crystal & symmetry & case & theory & remark & result \\
\hline
K$_{3}$NaAu$_{2}$Sb$_{2}$ & Pm, no. 6 & substitutional Pb impurity at the Au site, site fraction 1/8 & r2SCAN & - & cell parameter a 6.303 Å; b lattice parameter 6.258 Å; c-axis lattice parameter 6.802 Å; avg. dopant–NN distance (2 neighbors) 3.007 Å; atomic volume change ΔΩ/Ω$_{0}$ 1.401 % \\
PbZnTe$_{2}$ & - & neutral Te vacancy defect (next to 3 Pb) in a sheet, 36-atom supercell & HSE06 & doubtful & IP 5.31 eV \\